Calculations on Asᵢ in α-Al₂O₃ [R-3c, rhombohedral] with DD-RSH-CAM (remark: a lower state may be missing; the guest may have taken a host atom's site; the host's gap may be too wide; this method missed its lab check) yield an ε(3-/-) − Ev of 7.17 eV and an Ec − ε(3-/-) of 2.81 eV.

Calculations on an interstitial Ru atom in borosilicate glass with a B:Si ratio of 4:15 (charge state +3, EF at midgap, averaged over the lowest-energy site of each cell) with r²SCAN+rVV10 on r²SCAN geometries (remark: not checked against measurements; the glass is a bond-switching model) yield a solution energy with respect to elemental bulk Ru of 10.87 eV and a formation energy with μ_Ru set to the energy of an isolated Ru atom of 4.20 eV.

Calculations on the reaction N-H* + Ti(NMe2)4 → N-Ti(NMe2)3* + HNMe2 (Ti(NMe2)4 = tetrakis(dimethylamido)titanium) at a full inhibitor layer of acetic acid (bound by AcOH + NH2* → C2H3O2* + NH3; 4.3 per nm²), less one molecule per cell, on amorphous Si3N4 with 4.3 NH2 and 4.3 NH per nm² (1.16 nm² cell) with r²SCAN+rVV10 (remark: not checked against measurements; from a constrained structure, not a true saddle; its edge-sharing tetrahedra may be unusually reactive; one patch of a glass that a learned potential made; the slab has a lower form) yield a transition-state energy relative to the separated reactants of 0.10 eV, an activation energy Ea referenced to the adsorbed state of 0.98 eV and a shift of the transition-state energy by the inhibitor, inhibited less uninhibited surface, each at its best site of 0.50 eV.

Calculations on an isolated system of one neutral hydrogen atom and one neutral nitrogen atom (lowest electronic state found, head-on collision, vs. center-of-mass energy) with scalar-relativistic r²SCAN (remark: not checked against measurements) yield a turning-point distance for a collision energy of 1 eV of 0.707 angstrom, a turning-point distance for a collision energy of 3 eV of 0.664 angstrom, a turning-point distance for a collision energy of 10 eV of 0.573 angstrom, a turning-point distance for a collision energy of 30 eV of 0.4487 angstrom, a turning-point distance for a collision energy of 100 eV of 0.2929 angstrom and a turning-point distance for a collision energy of 300 eV of 0.1625 angstrom.

With ωB97M-V//ωB97X-D3(BJ), we obtain for the homogeneous gas-phase silylation step Co(CH₂CHCH₂)(CO)₃ + Si₂H₆ → Co(SiH₃)(CO)₃ + SiH₃CH₂CHCH₂ (remark: not checked against measurements; part of the path wasn't followed, so the barrier may be higher) an activation enthalpy at 298 K relative to the separated reactants on the singlet surface of 76.1 kJ/mol.

With r²SCAN+rVV10, we obtain for (001)-oriented polar orthorhombic Hf₀.₅Zr₀.₅O₂ (space group Pca2_1) between short-circuited (110)-oriented molybdenum electrodes (thickness 8 cation layers, ordered alloy, bcc-Mo strained to the film's in-plane lattice, single domain, abrupt interfaces, cubic fluorite as the polarization reference, top interface enriched by 1/2 F per outermost cation, polarization pointing up) (remark: the same calculation in HSE06 missed its lab check) an electron SBH at the interface on the tail side of the polarization vector of 1.66 eV, an electron SBH at the interface on the head side of the polarization vector of 1.75 eV, a hole injection barrier at the electrode from which the polarization points away of 2.94 eV and a depth of the valence-band maximum below the electrode Fermi level (P toward the interface) of 2.85 eV.

Calculations on Sc substituting for In at the (110) antiphase boundary in InAs [F-43m, cubic] (laterally displaced from the ideal structure, net charge 0 e (e > 0)) with r2SCAN (remark: not checked against measurements) yield a ΔE_seg (site adjacent to the fault plane, nearest position, negative = segregation favored) of 0.725 eV and an E_seg at the most stable site near the fault, negative for binding of -0.032 eV.

Calculations on Sn on Ga's site with added F near the interface of amorphous SiO2 on amorphous InGaZnO4 (model 2) (6.3 Å into the amorphous InGaZnO4 from interface 1) with r2SCAN (remark: one site in one model; includes a wider rearrangement of the stack; not checked against measurements) yield an energy of reaction for passivation, atoms referenced to F₂ molecules, Fermi energy at midgap of a-InGaZnO₄ (negative = exothermic) of -2.43 eV and a passivation energy relative to HF less 1/2 H₂, EF at midgap of amorphous InGaZnO₄ (negative if exothermic) of 0.39 eV.

Calculations on the etch step (*Ge)(*Si)SiCl2 + Cl(g) → (*Si)SiCl3 + *Ge• (Cl• breaking the Si-Ge back bond, from the Si side; once the site has reacted with 1 Cl2; Ge in place of one of the site's Si neighbours) on Si(100)-(2×1):Cl with one Cl on each dimer atom (1.18 nm² slab cell) with RPBE//r²SCAN+rVV10 (remark: r2SCAN+rVV10 missed its lab check on barriers; includes the strain of a crowded layer; semilocal DFT tends to lower or remove radicals' barriers) yield an activation energy Ea, referenced to the adsorbed state of 0.31 eV and an energy barrier for the back reaction of 1.95 eV.

Calculations on an adlayer of N(CH3)3 on Al/Ni-terminated NiAl(110) (0.94 nm² cell) with r²SCAN+rVV10//rev-vdW-DF2 (remark: not checked against measurements) yield an average adsorption energy per adsorbate at a coverage of 1.1 nm⁻² (negative if bound) of -1.11 eV and an average adsorption energy per adsorbate at a coverage of 2.1 nm⁻² (negative if bound) of -0.98 eV.

Calculations on a Ga atom (bonded to 4 O; 3.82 Å from the defect) at an O vacancy holding two H (charge +2; as one H on metal and a hydroxyl; the missing O was bonded to 2 In and 2 Zn; nearest metals Zn at 1.9 Å, In at 2.2 Å, In at 2.2 Å, Zn at 2.6 Å and Zn at 3.5 Å) in amorphous In-Ga-Zn oxide (In:Ga:Zn = 2:1:1) with LAK on r²SCAN geometries (remark: such values missed their lab check; a learned potential made the glass; the sign means little, as η is near 1) yield a gallium-71 quadrupolar coupling C_Q of 19.7 MHz.

Calculations on an H-stacked MoSe₂-on-WSe₂ bilayer in AbA BaB registry (anion positions in capital letters, lowest plane first, strained to remove the lattice mismatch) with LDA (remark: not checked against measurements) yield an interlayer separation measured between the facing planes of atoms of 3.055 angstrom, an electrostatic potential step Δφ across the slab (vacuum above minus below) of -44.8 mV, an ω_shear (rigid layers) of 19.3 cm-1 and a layer-breathing mode (LBM) frequency for rigid layers of 30.2 cm-1.

With PBEsol + transition-state theory with r²SCAN vibrations, we obtain for Al₈Mo₃ [C2/m, monoclinic] (off-stoichiometric, +0.2 at.% Mo, cell angle beta = 101 deg) (remark: the same calculation in r2SCAN missed its lab check on diffusion in compounds; a lower path may exist) an Ea of the formula-unit net-transport diffusivity (not tracer) at 300 °C, ∥ a of 2.84 eV, a log10 of the mass-transport (not tracer) diffusion coefficient of whole formula units in cm²/s at 100 °C along the a axis of -41.0, a log10 of the mass-transport (not tracer) diffusion coefficient of whole formula units in cm²/s at 300 °C along the a axis of -27.6 and a log10 of the mass-transport (not tracer) diffusion coefficient of whole formula units in cm²/s at 400 °C along the a axis of -23.9.

Calculations on Sb-doped InGaZnO₄ (R3m, 11.1% of In sites substituted, 1.4×10²¹ cm⁻³) (layered Ga/Zn ordering, periodically repeated neutral impurities, r2SCAN lattice of the pure host crystal, spin-orbit coupling not included) with TASK on r²SCAN geometries (remark: not checked against measurements) yield a computed mean energy of the Sb s level in the gap (above the valence band edge) of 1.75 eV, a computed bottom of the Sb s level in the gap (above the valence band edge) of 1.45 eV, a computed top of the Sb s level in the gap (above the valence band edge) of 1.82 eV, a filling of the Sb s level in the gap of 100 % and a share on Sb of the Sb s level in the gap of 32 %.

Calculations on a Cl atom (bonded to Zr, and to Al of the surface; one of 4 alike) of intact adsorbed ZrCl4 on clean AlN(10-10) surface (surface concentration Γ = 1.08 nm⁻²) with HSE06 ΔSCF on r²SCAN+rVV10 geometries (remark: not checked against measurements) yield a Cl 2p3/2 binding energy shift relative to Cl bonded to Zr in gas-phase ZrCl₄ of -1.64 eV.

With LC-ωPBE-D3(BJ)/SMD//B3LYP-D4, we obtain for the aqueous cleavage of the Si-N bond of Si(NH2)2F-NHSiH3 (a cluster model of silicon nitride) by H2PO4⁻ (3 further explicit waters, etchant at 1 mol/L, associative path) (remark: this method missed its lab check; probably overstates the barrier, as another protonated group would leave first; rough, as its top isn't a saddle; ωB97M-V's Si-N barriers are far below those from measured etch rates) a Δ‡G at 25 °C (greatest increase from the reactants or any preceding local minimum) of 55.4 kJ/mol and a log10 k (Eyring, per bond, k in s⁻¹, 25 °C, 1 M etchant) of 3.1.

Calculations on Na [Im-3m] (r2SCAN structure) with r²SCAN + Boltzmann transport with a constant relaxation time (remark: this method missed its lab check on Hall coefficients for a constant mean free path) yield a weak-field ordinary Hall coefficient at 295 K of -2.35 ×10⁻¹⁰ m³/C.

With rev-vdW-DF2 on r²SCAN+rVV10 geometries, we obtain for the reaction Si-O + NH3 → Si-NH2 + H-O of one molecule with one Si-O bond in vitreous SiO₂ (average of 3 typical bonds) (remark: barely checked against measurements; a learned potential made the glass; probably about 0.2 eV too low, to judge by coupled cluster on molecules) a transition-state energy relative to the gas-phase molecule and pristine glass of 1.62 eV.

Calculations on anatase TiO₂ co-doped with 1 Er and 1 Ta on Ti sites per 8 formula units (lowest-energy arrangement identified, zero stress, space group P1, ideal anatase setting with a ≤ b, monodomain, clamped (constant-strain) response at 0 K) with LDA (remark: the same calculation in r2SCAN+rVV10 missed its lab check; a very soft mode makes the permittivity uncertain along one axis; the cell is polar, so this may be a frozen ferroelectric's response) yield a minimum eigenvalue of the total (electronic + ionic) dielectric tensor of 21.9, an intermediate principal component of the diagonalized static dielectric tensor of 51.0 and a maximum principal static relative permittivity of 138.

Calculations on an O atom (bonded to 4 In; 3.95 Å from the defect) at interstitial H (charge -1; as H on metal; nearest metals In at 1.9 Å, In at 2.0 Å, In at 2.8 Å, In at 2.8 Å and In at 3.3 Å) in amorphous In2O3 with LAK on r²SCAN geometries (remark: such values missed their lab check; a learned potential made the glass; usually not the lowest form at this charge) yield a C_Q(¹⁷O) of 5.18 MHz.

Calculations on cyclo[C(CH2CH2)CHCHCHCHCH] adsorbed on Ru(10-15) with rev-vdW-DF2 (remark: this method missed its lab check) yield a formation energy relative to CH₄(g) and H₂(g) of 5.09 eV.

Calculations on gaseous WF5(NCO) with PBE0-D3(BJ) yield a W-F bond length (central atom to ligand) of 1.838 angstrom, a W-N bond length (central atom to ligand) of 1.921 angstrom, an IAO atomic charge at the W centre of 2.37 e and a q_Bader(W), central atom of 3.48 e.

Calculations on an O atom (bonded to 1 In, 1 Ga and 2 Zn at 1.84 to 2.52 Å) in amorphous InGaZnO₄ cooled from the melt at 270 K/ps (pristine structure from quench run 5) with r²SCAN with semicore states (remark: such values missed their lab check; a learned potential made the glass) yield a C_Q(¹⁷O) of -2.64 MHz.

Calculations on the isolated neutral Cs–Cs diatomic system (lowest electronic state found, head-on collision, vs. center-of-mass energy) with scalar-relativistic LDA (remark: not checked against measurements) yield a turning-point distance for a collision energy of 1000 eV of 0.754 angstrom and a turning-point distance for a collision energy of 3000 eV of 0.539 angstrom.

Calculations on the reaction AlMe2(OiPr) → AlMe2* + OiPr* (AlMe2(OiPr) = isopropoxodimethylaluminium) on bare Cu(111) (0.88 nm² cell) with optB88-vdW//r²SCAN+rVV10 (remark: not checked against measurements) yield a ΔE_rxn (separated reactants → adsorbed products) of -0.55 eV.

With CCSD(T)//ωB97X-D3(BJ), we obtain for the electron-induced dipolar dissociation of gaseous SOCl₂ into O⁻ and SCl₂⁺ (remark: not checked against measurements) a thermodynamic threshold (T = 0 K) of 12.41 eV.

With a collision-limit estimate on ωB97M-V//PBE0-D3(BJ), we obtain for the gas-phase reaction SiMe3F → SiMe2F + Me (remark: not checked against measurements) an upper-limit estimate of log10(k∞ / s⁻¹) at T = 200 °C of -25.8, an upper-limit estimate of log10(k∞ / s⁻¹) at T = 300 °C of -18.0 and an upper-limit estimate of log10(k∞ / s⁻¹) at T = 400 °C of -12.5.

Calculations on C_O–Hᵢ in HfO₂ [Pca2₁, orthorhombic] (charge -1, at a 4-fold site of O, C1 symmetry, local vibrational mode: the 2nd highest of 3, a bend or wag of H across its bond to C) with RPBE at r²SCAN's lattice yield a harmonic vibrational frequency of 1017 cm-1.

Calculations on an O atom (bonded to 1 In and 2 Ga; 2.93 Å from the defect) at an O vacancy holding two H (charge +2; as one H on metal and a hydroxyl; the missing O was bonded to 2 In and 2 Zn; nearest metals In at 2.2 Å, In at 2.6 Å, Zn at 2.7 Å, Zn at 3.0 Å and In at 3.8 Å) in amorphous indium gallium zinc oxide with an atomic ratio of In:Ga:Zn = 2:1:2 with r2SCAN (remark: such values missed their lab check; a learned potential made the glass; the structure isn't a minimum in HSE06) yield a C_Q(¹⁷O) of 3.11 MHz and a quadrupolar asymmetry of 0.87.

With transition-state theory on HSE06-D3(BJ)//r²SCAN+rVV10, we obtain for H2 adsorbed on a full inhibitor layer of butanethiol (bound by BuSH + OH* → C4H9S* + H2O; 3.0 per nm²) on hydroxylated m-ZrO₂(-111), bridging OH coverage 4.5 nm⁻² (1.33 nm² supercell, gas pressure 10 Pa) (remark: r2SCAN+rVV10 missed its lab check on layers' densities and losses; the reference surface relaxed to a lower form) a log10 θeq of the intact molecule at 250 °C, neglecting reactions of -9.3.

Calculations on the first intermediate in the aqueous cleavage of the Si-O bond of Si(OSiH3)2F-OSiH3 (a cluster model of SiO2) by water (helped by H2PO4⁻) (3 further explicit waters, etchant at 1 mol/L, associative path; at this point: adduct) with B3LYP-D4/C-PCM yield a length of the Si–O bond to the leaving group of 1.670 angstrom.

Calculations on the reaction Al(N(CH3)2)3* → Al(N(CH3)2)2* + N(CH3)2* on Al/Sc-terminated Al3Sc(111) with optB88-vdW//rev-vdW-DF2 (remark: this method puts whole depositions too far uphill) yield a reaction energy for separately adsorbed reactants and products of 0.08 eV.